Compound, Symmetry, Theory, Remark, Enthalpy of mixing ΔH_mix from the P6/mmm end members LuYIr₆B₄ and LuYIr₆C₄ [meV atom⁻¹]
hexagonal LuYIr₆B₂C₂, P-6m2, RPBE, doubtful: the cell and its end members may not have kept one structure, -6.401